Calculated properties

formula & space group & method & remark & result \\
\hline
Cs4Ho3ErSe8 & R-3m & r2SCAN+rVV10 & - & electron DOS mass m$_{de}$ 1.1 m₀; N$_{c}$ at 300 K 3e+19 cm^-3; E$_{CB2}$ − E$_{CB1}$ 0.00 eV; hole effective mass m$_{h}$* 0.71 m₀; m$_{dh}$* 1.5 m₀; N$_{v}$ at 300 K 4.6e+19 cm^-3 \\
C$_{9}$H$_{17}$NO$_{6}$ & P2$_{1}$ & r2SCAN+rVV10 & - & number of 2p electrons per nitrogen atom in filled states 3.7; band center ε_2p − E$_{VBM}$ of occupied N states -6.58 eV \\
SrCoO$_{3}$ & R$\bar{3}$m & r2SCAN+U & - & L* 76; a* (CIELAB colour) -2; b* 9; C* (CIELAB color) 9 \\
CeErS3 & P21/m & r2SCAN & 4f levels left out & energy above the convex hull 2 meV/atom; crystal density 5.81 g/cm3; M$_{tot}$ (excl. Er 4f) 1 μB per formula unit \\
C$_{2}$H$_{8}$CuMoN$_{2}$O$_{4}$ & P2$_{1}$/c & r2SCAN+rVV10 & - & calculated electronic band gap 1.75 eV \\
Y3Ir7Si4 & C2/m & r2SCAN & - & average Bader volume per Y atom 13.1 Å³; average Bader volume per Ir atom 20.6 Å³; average Bader volume per Si atom 10.8 Å³ \\
YMn2S4 & P-1, triclinic & r2SCAN & - & magnetic moment per atom 0.00 μB per atom \\
CdGaSbO$_{5}$ & C2/c & r2SCAN & - & r2SCAN E$_{g}$ w/o SOC 2.26 eV \\